Computed values

With GGA-PBE, we obtain for the (100) surface of PdPtSn8 [C222] (9.6 Å film) a workfunction of 4.10 eV.